First-principles data

OH-terminated amorphous InGaZnO4 (6.9 OH nm⁻²), band of the torsion of OH bonded to Ga (mixed with the bend of OH bonded to two Zn; 2 modes per cell), 1.2 nm² cell
functional: GGA-PBEsol
remark: such values missed their lab check in r2SCAN+rVV10; one small patch, and a learned potential made the glass
mean harmonic wavenumber weighted by IR intensity: 550 cm^-1

hydrogen-terminated silicon (110) with one hydrogen atom on every surface atom, band of the antisymmetric deformation of CH3 bonded to Si (6 modes per cell) at the reacting site after the step Si-H* + SiMe3(NMe2) → Si-SiMe3* + HNMe2, 1.3 nm² cell
functional: rev-vdW-DF2
remark: the product may have lower forms
mean harmonic wavenumber weighted by IR intensity: 1398 cm^-1

tungstenite (tungsten disulfide) (P63/mmc), C(S)–H(i) complex, 2H polytype, at the measured lattice, charge -1, C3v symmetry, local vibrational mode: the 3rd highest of 4
functional: RPBE
harmonic frequency: 640 cm^-1

Pt(111), with a quarter layer of O in fcc hollows (2×2), band of the symmetric Pt-O stretch of O bonded to three Pt (4 modes per cell), 1.1 nm² cell
functional: r2SCAN+rVV10
remark: such values missed their lab check in r2SCAN+rVV10
mean harmonic wavenumber weighted by IR intensity: 503 cm^-1

4H-SiC(0001), with one H on each top Si atom, band of the bend of SiH bonded to three C (10 modes per cell) at the reacting site before the step Si-H* + MoO2Cl2 → Si-MoO2Cl* + HCl, 1.0 nm² cell
functional: r2SCAN+rVV10
mean harmonic wavenumber weighted by IR intensity: 782 cm^-1
vibrational wavenumber in the harmonic approximation with hydrogen exchanged for deuterium: 579 cm^-1

amorphous SiO2 with 4.1 OH per nm², loss peak (mostly the O-H stretch of OH bonded to Si; the lower in wavenumber of 2 such) in the infrared difference spectrum (after less before, reacting groups only, field normal to the surface, 20 cm-1 line width) of the step O-H* + SiCl4 → O-SiCl3* + HCl, 1.5 nm² cell
functional: r2SCAN+rVV10
remark: such values missed their lab check in r2SCAN+rVV10; one small patch, and a learned potential made the glass; the product may have lower forms
harmonic vibrational frequency: 3832 cm^-1

beta-silicon nitride (P63/m), C(Si)–H(i) complex, charge -1, Cs symmetry, local vibrational mode: the highest of 4 found about its light atoms, mainly a stretch of C-H
functional: PBEsol at r2SCAN's lattice
remark: the defect has a further local mode, which wasn't calculated
harmonic frequency: 2905 cm^-1

HZO (Pc), Vac(O)–H(i) complex, polar orthorhombic phase, Hf and Zr in alternate (001) planes, charge -2, at a 3-fold site of O, C1 symmetry, local vibrational mode: the 2nd highest of 2
functional: PBEsol at r2SCAN's lattice
harmonic frequency: 1131 cm^-1